| crystal | symmetry | system | method | remark | result |
|---|---|---|---|---|---|
| Ti4TaAg3 | No. 123 | - | HSE | without LO-TO splitting | top optical phonon 246 cm⁻¹ |
| 1T-nickel ditelluride | No. 164 | - | r2SCAN+rVV10 | - | lowest optical phonon at the zone centre (negative if imaginary) 85.09 cm⁻¹ |
| ZrTiSi | P-62m | - | r²SCAN | - | lattice constant a 7.026 Å; lattice constant c 3.704 Å; density 5.259 g/cm³; mean distance to the nearest neighbour 2.669 Å |
| alpha-TiAu | - | +3.38% [110]/[001] shear strain | PET-OMat-S (machine-learned potential) | - | energy relative to the unstrained cell 5.354 meV/atom; shear stress 2.964 GPa |
| Sn2Si3Se6 | No. 5 | - | r²SCAN | - | energy of formation -0.14 eV per atom |
| Ca4ZnO5 | I4 | +5.4% shear strain between [001] and [110] | rigid-ion Morse (force field) | - | lowest optical phonon at the zone centre (negative if imaginary) 106.0 cm⁻¹ |
| AgPt | No. 129 | using the RuPt cell parameters | WC | - | density of states within about 0.2 eV of the Fermi level 0.787 states/eV per atom; mean Fermi velocity 4.490 10⁵ m/s |
| Mg6S5 | No. 12 | - | optB88-vdW | doubtful | mean electron mass 0.36 electron masses |
| Ga5P2As2Sb | R3m | on the lattice of In5P2As2Sb | r²SCAN | - | lowest optical phonon at the zone centre (negative if imaginary) 42.30 cm⁻¹ |
| Mg3IrNi2In3 | No. 189 | - | optPBE-vdW | - | energy of formation -0.19 eV per atom |
| MgPdGa | No. 107 | - | r²SCAN | - | energy of formation -0.57 eV per atom |
| Cu2CdSiS3Se | No. 8 | - | B3LYP | - | calculated band gap 2.40 eV |
| MgHgTe2 | No. 115 | ε_biax = +1% in the (001) plane, all other strains zero | r²SCAN | without LO-TO splitting | top optical phonon 242 cm⁻¹ |
| SnPb3S3Se | No. 47 | - | PET-OMat-S (machine-learned potential) | - | shear modulus (Hill average) 24.82 GPa; Young's modulus (Hill average) 63.70 GPa; highest zone-centre vibration of the computed cell 197.6 cm⁻¹; Poisson's ratio (Hill average) 0.283; longitudinal speed of sound in a polycrystal 3.435 km/s; transverse speed of sound in a polycrystal 1.889 km/s |
| MgRuRhSi | F-43m | - | AM05 | - | volume 13.0 Å³ per atom |
| Bi4P2S3 | No. 164 | - | HSE06+D3 | - | calculated band gap 1.10 eV |
| InPS3 | No. 71 | - | GGA-PBEsol | - | hole mass (harmonic mean over directions) 0.660 m_e; shear modulus (Hill average) 12.79 GPa; Young's modulus (Hill average) 31.68 GPa; Poisson's ratio (Hill average) 0.238; longitudinal speed of sound in a polycrystal 3.238 km/s |
| SiSSe | No. 12 | under 4 GPa pressure | r2SCAN+D3(BJ) | without LO-TO splitting | top optical phonon 592 cm⁻¹ |
| Sr2OsH6 | No. 225 | - | PET-OMat-S+D3(BJ) (machine-learned potential) | - | volume 12.0 Å³ per atom |
| Cd3Zn2S4Se | No. 160 | uniaxially strained by -1.5% along [11-20], zero transverse strain | HSE | without LO-TO splitting | top optical phonon 336 cm⁻¹ |
| YLiSSe | No. 35 | - | HSE | - | calculated band gap 2.87 eV |
| NaLiTa2S4 | No. 164 | - | WC | - | calculated smallest direct gap 1.498 eV |
| K2PdPt2Te4 | Fmmm | - | DFT-LDA | doubtful: it relaxed to a cell whose proportions differ from the given one's by over 8% | volume 27.5 Å³ per atom |
| Hf2NbSe2Te4 | No. 156 | - | PBEsol+DMFT | - | largest lasting moment of a d shell in the paramagnet 0.298 μB; largest instantaneous moment of a d shell 1.787 μB; mass enhancement of the quasiparticles 1.134 |